Simulation summary

## aqueous VO(OH)2-OVO(OH)2 + H3PO4 reaction (V–O cleavage, V2O5 cluster model), 1 M etchant, 3 extra explicit solvent waters, competing path to the lowest found, bond from metal to incoming group forms first
r2SCAN-D4/SMD//B3LYP-D4 results
remark: this method missed its lab check; the metal has fewer neighbors than in many solids, so may react far more easily than its film; the metal may hold too few waters; ωB97M-V's barriers on metals are below measured ones; forms with a further bridge, which can be much lower, were left out
free energy of activation ΔG_act (25 °C, max. rise from reactants or any prior minimum): 53.5 kJ mol⁻¹